{"formula": "non-crystalline HfO2 with 6.7 surface OH groups per square nanometer", "case": "reaction O-H* + ZrCl4 → O-ZrCl3* + HCl at a full inhibitor layer of butanethiol (bound by BuSH + OH* → C4H9S* + H2O; 3.3 per nm²), less one molecule per cell,, 1.19 nm² cell", "xc": "HSE06-D3(BJ)//r2SCAN+rVV10", "remark": "not checked against measurements; one patch of a glass that a learned potential made", "reaction energy (from the separated reactants to the adsorbed products) [eV]": -0.88}